* WMo2S4Se2 (space group P3m1): rev-vdW-DF2 unit-cell edge length a 3.215 Å, cell length c 18.81 Å
* CdZn₃S₂Se₂ (space group Cm), Cu substituting for Zn (next to 4 Se), under +2.4% of biaxial strain in the (11-20) plane (on the ordered crystal's own axes), 1 in 12: GGA-PBEsol unit-cell edge length a 7.026 Å, unit-cell parameter b 3.850 Å, cell length c 13.52 Å, average distance from the impurity site to the 4 nearest atoms 2.400 Å, ΔV_atom/V_atom -1.008 %
* Ag2ClI (space group P4mm): PBE+D3(BJ) unit-cell edge length a 4.693 Å, cell length c 4.565 Å, D_calc 6.244 g cm⁻³, mean distance to the closest neighbouring atom 2.724 Å, mean bond length at the Cl site for 4-fold coordination 2.681 Å
* inverse spinel Cd2SnO4 (space group Imma), P substituting for O (next to 3 Cd and 1 Sn), 1 in 16: GGA-PBE unit-cell edge length a 6.559 Å, unit-cell parameter b 6.618 Å, cell length c 9.700 Å, average distance from the impurity site to the 4 nearest atoms 2.477 Å, ΔV_atom/V_atom 3.386 %